Computed values

compound; symmetry; case; method; ionization energy [eV]
GaAlSb2; I-42d; (001) surface, ending in half a plane of Sb over GaAl, from the bulk band edges; r2SCAN+rVV10; 4.93